D0c Pt3Al, Mg at the Al position, 1 in 8; GGA-PBEsol; near-Fermi-level density of states (DOS, window half-width ≈ 0.4 eV) 0.583 states/eV per atom
Ti3Mo4RuN8 (Cm), neutral O interstitial, 32-atom cell; HSE; near-Fermi-level density of states (DOS, window half-width ≈ 0.4 eV) 0.227 states/eV per atom
In5NAs3Sb (R3m), Si substituting for Sb, 1 in 4; r²SCAN (remark: doubtful); near-Fermi-level density of states (DOS, window half-width ≈ 0.4 eV) 0.127 states/eV per atom
TiRuNiAl (F-43m, cubic), neutral antisite Ti on the Ni sublattice, 32-atom cell; LAK; near-Fermi-level density of states (DOS, window half-width ≈ 0.4 eV) 0.634 states/eV per atom
ZnAg4 (Immm); GGA-PBEsol; near-Fermi-level density of states (DOS, window half-width ≈ 0.4 eV) 0.274 states/eV per atom
La5P4Sb (C2/m, monoclinic); r²SCAN; near-Fermi-level density of states (DOS, window half-width ≈ 0.4 eV) 0.121 states/eV per atom
Mo2GaC MAX phase (P63/mmc, hexagonal), Sn at the Ga position, 1 in 8; GGA-PBEsol; near-Fermi-level density of states (DOS, window half-width ≈ 0.4 eV) 0.595 states/eV per atom
Zr3TiSe8 (R-3m, rhombohedral); rVV10; near-Fermi-level density of states (DOS, window half-width ≈ 0.4 eV) 0.203 states/eV per atom
LuRh2 Laves phase, neutral Lu-site vacancy, 24-atom cell; GGA-PBEsol; near-Fermi-level density of states (DOS, window half-width ≈ 0.4 eV) 0.802 states/eV per atom
HfPtSi (P21/m, monoclinic); HISS; near-Fermi-level density of states (DOS, window half-width ≈ 0.4 eV) 0.165 states/eV per atom
MnCo2Ge (Fm-3m, cubic), As at the Co position, 1 in 16; GGA-PBEsol; near-Fermi-level density of states (DOS, window half-width ≈ 0.4 eV) 0.453 states/eV per atom; spin polarization near the Fermi level 35.22 %; net spin magnetization integrated over the cell 40 μB; largest atomic spin magnetic moment 3.039 μB
BaPt2Zn2 (I4/mmm); r²SCAN; near-Fermi-level density of states (DOS, window half-width ≈ 0.4 eV) 0.344 states/eV per atom